Q: What does Boltzmann equation in PET-MAD, on a structure that the potential relaxed and DFT didn't give for Ga2GeSe in I-42d (temperature: 300)?
A: The orientation-averaged phonon thermal conductivity at 300 K excluding phonon-isotope scattering (BTE with MLIP force constants) is 9.06 W m⁻¹ K⁻¹, the average phonon linewidth as a percentage of frequency at 300 K from a BTE calculation with a machine learning potential (MLP) is 1.39 %, the MLIP-BTE fraction of phonon thermal conductivity arising from intermode tunneling at 300 K is 1.90 %, the four-phonon scattering fraction for heat-carrying phonons at 300 K (BTE, MLIP) is 11.3 % and the MFP below which phonons contribute 50% of κ_lat at 300 K (ML potential, BTE) is 88.9 nm.